r2SCAN meta-GGA run on Sr5In9 in R-3m finished: ε″ (interband, 3 eV) = 11, ε″ (interband, 5 eV) = 4.0
r2SCAN meta-GGA run on CuSbSe in P213 finished: ε″ (interband, 3 eV) = 13, ε″ (interband, 5 eV) = 6.6
r2SCAN meta-GGA run on Zn2GaAl2 in C2/m finished: ε″ (interband, 0.5 eV) = 157, ε″ (interband, 0.75 eV) = 112, ε″ (interband, 1 eV) = 76, ε″ (interband, 1.25 eV) = 47, ε″ (interband, 1.5 eV) = 31, ε″ (interband, 2 eV) = 22
r2SCAN meta-GGA run on PdRhTe in P21/m finished: ε″ (interband, 0.5 eV) = 45, ε″ (interband, 0.75 eV) = 28, ε″ (interband, 1 eV) = 24, ε″ (interband, 1.25 eV) = 25, ε″ (interband, 1.5 eV) = 25, ε″ (interband, 2 eV) = 19
r2SCAN meta-GGA run on Zr4SiC2P in P-6m2 finished: ε″ (interband, 3 eV) = 14, ε″ (interband, 5 eV) = 8.6
r2SCAN meta-GGA run on Ca5MgAg6 in Immm finished: ε″ (interband, 0.5 eV) = 72, ε″ (interband, 0.75 eV) = 36, ε″ (interband, 1 eV) = 20, ε″ (interband, 1.25 eV) = 14, ε″ (interband, 1.5 eV) = 13, ε″ (interband, 2 eV) = 6.2
r2SCAN+rVV10 run on BaSbF in P21/m finished: ε″ (interband, 3 eV) = 3.3, ε″ (interband, 5 eV) = 4.6
r2SCAN meta-GGA run on La2CuAl6Si4 in R-3m finished: ε″ (interband, 0.5 eV) = 25, ε″ (interband, 0.75 eV) = 16, ε″ (interband, 1 eV) = 18, ε″ (interband, 1.25 eV) = 16, ε″ (interband, 1.5 eV) = 16, ε″ (interband, 2 eV) = 18
r2SCAN meta-GGA run on Sr2Pd6As5 in I4/mmm finished: ε″ (interband, 3 eV) = 9.0, ε″ (interband, 5 eV) = 6.1
r2SCAN meta-GGA run on FeB-type HfB in Pnma finished: ε″ (interband, 3 eV) = 11, ε″ (interband, 5 eV) = 8.9
r2SCAN meta-GGA run on SrIrIn3Ga in Pmma finished: ε″ (interband, 3 eV) = 15, ε″ (interband, 5 eV) = 7.6
r2SCAN meta-GGA run on Sr2CuRhO6 in I4/m finished: ε″ (interband, 0.5 eV) = 17, ε″ (interband, 0.75 eV) = 13, ε″ (interband, 1 eV) = 14, ε″ (interband, 1.25 eV) = 10, ε″ (interband, 1.5 eV) = 12, ε″ (interband, 2 eV) = 9.3
r2SCAN meta-GGA run on Ca4AuGe3 in Pmm2 finished: ε″ (interband, 3 eV) = 9.9, ε″ (interband, 5 eV) = 7.1
r2SCAN meta-GGA run on Ca2CuAs2 in C2/m finished: ε″ (interband, 3 eV) = 14, ε″ (interband, 5 eV) = 7.4
r2SCAN meta-GGA run on VRu3Si2 in P4/mmm finished: ε″ (interband, 0.5 eV) = 20, ε″ (interband, 0.75 eV) = 15, ε″ (interband, 1 eV) = 17, ε″ (interband, 1.25 eV) = 20, ε″ (interband, 1.5 eV) = 22, ε″ (interband, 2 eV) = 21
r2SCAN meta-GGA run on SmPd2Ga in Pnma finished: ε″ (interband, 0.5 eV) = 63, ε″ (interband, 0.75 eV) = 39, ε″ (interband, 1 eV) = 34, ε″ (interband, 1.25 eV) = 24, ε″ (interband, 1.5 eV) = 25, ε″ (interband, 2 eV) = 18
r2SCAN meta-GGA run on TaNiPd2 in I4/mmm finished: ε″ (interband, 3 eV) = 28, ε″ (interband, 5 eV) = 9.0
r2SCAN meta-GGA run on CaPt2GaGe in P4/nmm finished: ε″ (interband, 3 eV) = 6.7, ε″ (interband, 5 eV) = 6.5
r2SCAN meta-GGA run on TaV5Pt2 in P-4m2 finished: ε″ (interband, 3 eV) = 16, ε″ (interband, 5 eV) = 11
r2SCAN meta-GGA run on CaNiSi3 in I4mm finished: ε″ (interband, 3 eV) = 19, ε″ (interband, 5 eV) = 9.5
r2SCAN meta-GGA run on Mg3InGa3 in C2/m finished: ε″ (interband, 0.5 eV) = 86, ε″ (interband, 0.75 eV) = 51, ε″ (interband, 1 eV) = 50, ε″ (interband, 1.25 eV) = 48, ε″ (interband, 1.5 eV) = 50, ε″ (interband, 2 eV) = 38
r2SCAN meta-GGA run on Zr2GaSn in P21/m finished: ε″ (interband, 0.5 eV) = 23, ε″ (interband, 0.75 eV) = 26, ε″ (interband, 1 eV) = 26, ε″ (interband, 1.25 eV) = 21, ε″ (interband, 1.5 eV) = 21, ε″ (interband, 2 eV) = 17
r2SCAN meta-GGA run on Ca3AuIn3Si2 in P-62m finished: ε″ (interband, 0.5 eV) = 7.5, ε″ (interband, 0.75 eV) = 9.2, ε″ (interband, 1 eV) = 16, ε″ (interband, 1.25 eV) = 32, ε″ (interband, 1.5 eV) = 36, ε″ (interband, 2 eV) = 32
r2SCAN meta-GGA run on CaRhGe2 in Immm finished: ε″ (interband, 0.5 eV) = 67, ε″ (interband, 0.75 eV) = 42, ε″ (interband, 1 eV) = 33, ε″ (interband, 1.25 eV) = 25, ε″ (interband, 1.5 eV) = 22, ε″ (interband, 2 eV) = 13
r2SCAN meta-GGA run on Pd5Zn in C2/m finished: ε″ (interband, 3 eV) = 9.8, ε″ (interband, 5 eV) = 5.4
r2SCAN meta-GGA run on TiZn6 in R-3m finished: ε″ (interband, 0.5 eV) = 45, ε″ (interband, 0.75 eV) = 28, ε″ (interband, 1 eV) = 26, ε″ (interband, 1.25 eV) = 23, ε″ (interband, 1.5 eV) = 20, ε″ (interband, 2 eV) = 15
r2SCAN meta-GGA run on Tb2Ni2Sn in P4/mbm finished: ε″ (interband, 3 eV) = 13, ε″ (interband, 5 eV) = 6.8
r2SCAN meta-GGA run on La2Rh3PdSn4 in P-4m2 finished: ε″ (interband, 0.5 eV) = 88, ε″ (interband, 0.75 eV) = 48, ε″ (interband, 1 eV) = 29, ε″ (interband, 1.25 eV) = 18, ε″ (interband, 1.5 eV) = 11, ε″ (interband, 2 eV) = 12
r2SCAN meta-GGA run on Ta2Nb5 in R-3m finished: ε″ (interband, 0.5 eV) = 32, ε″ (interband, 0.75 eV) = 11, ε″ (interband, 1 eV) = 8.7, ε″ (interband, 1.25 eV) = 10, ε″ (interband, 1.5 eV) = 11, ε″ (interband, 2 eV) = 14
r2SCAN meta-GGA run on CaNi4Si4 in I4/m finished: ε″ (interband, 3 eV) = 14, ε″ (interband, 5 eV) = 10
r2SCAN meta-GGA run on LaRuAl5 in P4/mmm finished: ε″ (interband, 0.5 eV) = 57, ε″ (interband, 0.75 eV) = 25, ε″ (interband, 1 eV) = 26, ε″ (interband, 1.25 eV) = 26, ε″ (interband, 1.5 eV) = 18, ε″ (interband, 2 eV) = 14
r2SCAN meta-GGA run on ZrNbRh6 in P63/mmc finished: ε″ (interband, 3 eV) = 30, ε″ (interband, 5 eV) = 11